Crystal; Space group; Case; Method; Remark; Result
*CoCl2 + *H → *CoCl + *HCl on the mixed Co/Si-terminated CoSi2(110) surface; -; -; optB88-vdW//rev-vdW-DF2; this method puts whole depositions too far uphill; reaction energy (each species adsorbed separately) 0.37 eV
wet-etch step in which aqueous HF2⁻ breaks the Ge-Si bond of the SiGe cluster model GeH(SiH3)F-SiH3; -; 3 additional explicit H₂O, etchant at 1 mol L⁻¹, associative reaction path; ωB97M-V/C-PCM//B3LYP-D4; this method missed its lab check; "Gibbs energy of the reactant complex relative to the separated reactants (25 °C) 22.2 kJ/mol; Gibbs energy of the first transition state relative to the separated reactants (Ge-F forms, 25 °C) 38.2 kJ/mol; Gibbs energy of the first intermediate relative to the separated reactants (adduct, 25 °C) 15.9 kJ/mol; Gibbs energy of the second intermediate relative to the separated reactants (with the bond broken and a new group on the center, 25 °C) 136.5 kJ/mol; Gibbs energy of the third transition state relative to the separated reactants (Ge-F forms and 2 H transfers, 25 °C) 142.6 kJ/mol; Gibbs energy of the product complex relative to the separated reactants (25 °C) -15.9 kJ/mol"
(11-20) 180° domain wall in wurtzite LiI; -; armchair 180° wall, a-lattice strained biaxially by -3%, ⊥ P_s; LDA on r²SCAN+rVV10 geometries; not checked against measurements; "wall energy 46.1 mJ/m²; barrier for the whole wall to move one step 49.5 mJ/m²"
aniline adsorbed on amorphous SiO2 with 4.1 OH per nm²; -; coverage 0.69 per nm², intact; rev-vdW-DF2//r²SCAN+rVV10; "the same calculation in r2SCAN+rVV10 missed its lab check; one small patch, and a learned potential made the glass; the surface is metastable, as it has a lower form"; adsorption energy (negative if bound) -1.03 eV
amorphous In-Zn-O with In:Zn = 1:1; -; "O atom (bonded to 2 In and 2 Zn; 2.65 Å from the defect) at interstitial H (charge -1; as a hydroxyl; nearest metals In at 2.6 Å, Zn at 2.6 Å, In at 2.6 Å, Zn at 2.7 Å and In at 2.9 Å)"; LAK on r²SCAN geometries; "such values missed their lab check; a learned potential made the glass; it may ionize in a larger cell; metals trap two of the electrons, and in HSE06 such forms are almost never as stable as charge +1"; quadrupole coupling C_Q of ¹⁷O 2.34 MHz
monoclinic HfO2; P2_1/c; point defect Pd_{Hf}, net magnetization 1 μB (q = -1), 0 μB (q = -2), metastable geometry for q = -2; HSE06; "a lower electronic state was found; the host also self-traps holes; such values missed their lab check"; emission width at 0 K (hole capture at charge -2) 0.51 eV
amorphous Si52N56H16 (a model of Si-rich SiN:H at 13 at.% H concentration); -; one H2O molecule, at one cell's bottleneck, in a ring of 8 Si and 6 N atoms, centred 1.73 Å from the nearest atom of the undisturbed glass, closest contact H to H 1.19 Å, at the transition state; r²SCAN+rVV10; "the glass is a bond-switching model; for the intact gas, which may also react with the glass"; "Bader charge of the molecule -0.25 e; longest bond length in the molecule 1.030 Å; largest displacement of an atom of the glass 0.65 Å; strain energy of the glass 2.37 eV"
gas-phase dissociative electron attachment e⁻ + MeCHO → HCO⁻ + CH3; -; parent molecule: acetaldehyde; r²SCAN-D4//ωB97X-D3(BJ); not checked against measurements; thermochemical threshold energy at 0 K 3.11 eV
beta-Si3N4; P6_3/m; point defect As_{Si}, net magnetization 1 μB (q = 0), 0 μB (q = -1), metastable geometry for q = 0; r2SCAN; "it has rearranged away from the named sites; one charge is never the lowest (negative U)"; "mass-weighted displacement ΔQ between the charge states (0/-1) 1.04 amu^½ Å; largest displacement of an atom between the charge states (0/-1) 0.10 Å"
alpha-Al2O3; -; (C_{Al}–Cl_{O}) defect complex, charge +2, atom: O with 1 C at 1.30 Å and 2 Al at 1.97 to 2.06 Å, 1.3 Å from the defect; PBEsol ΔSCF on r²SCAN geometries; such values missed their lab check; core-level O 1s binding-energy shift (relative to the perfect crystal) 2.98 eV
gaseous RuF4; -; -; PBE0-D3(BJ); -; "energy of the triplet relative to the quintet 62.2 kJ/mol; energy of the singlet relative to the quintet 74.9 kJ/mol"
substitutional N on the O site in amorphous In-Zn-O (In:Zn = 5:1); -; O site originally coordinated by four In atoms at 2.08, 2.13, 2.17 and 2.27 Å; DD-PBE0; "a learned potential made the glass; not checked against measurements, and a related check on crystals missed; one site in one model"; "reaction energy of filling the O vacancy (negative if favourable) (from ½N2, charge 0 when empty and -1 when filled, Fermi level at the conduction band minimum) 0.67 eV; reaction energy of filling the O vacancy (negative if favourable) (from ½N2, charge +2 when empty and -1 when filled, Fermi level at the conduction band minimum) 0.94 eV"
gas-phase reaction e + MoO2HCl → MoO2H + Cl⁺ + 2e; -; -; CCSD(T)//ωB97X-D3(BJ); "not checked against measurements; some of this molecule's thresholds have a large triples correction"; thermochemical threshold energy at 0 K 17.41 eV
GaAs; F-43m; ordered alloy with P substituting for 1 of 4 As atoms, P-43m Ga4As3P cell, zero net charge, [111] tensile loading, transverse and shear stresses relaxed; HSE06 on r²SCAN geometries; "not checked against measurements; a rough estimate, from a coarse k-mesh; earlier instabilities weren't tested"; ideal tensile strength (estimated at r2SCAN's peak strain) 13.8 GPa
amorphous In-Ga-Zn-O (In:Ga:Zn = 4:1:1); -; "In atom (bonded to 5 O; 3.62 Å from the defect) at an O vacancy (charge 0; the missing O was bonded to 2 In, 1 Ga and 1 Zn; nearest metals Ga at 1.3 Å, In at 2.0 Å, In at 2.4 Å, Zn at 2.5 Å and In at 3.5 Å)"; HSE06 on r²SCAN geometries; "such values missed their lab check, which had only other elements; a learned potential made the glass"; quadrupole coupling C_Q of ¹¹⁵In 218 MHz
superlattice intrinsic stacking fault on (1 1 1) with displacement vector 1/3[-1 -1 2] in L12 Al3Sc; -; -; r²SCAN + Landauer transport; this method missed its lab check on pure metals' clean boundaries; "specific resistance 0.622 fΩ m²; mean electron reflection probability 25.3 %; Landauer conductance per area 0.4068 ×10¹⁵ S/m²"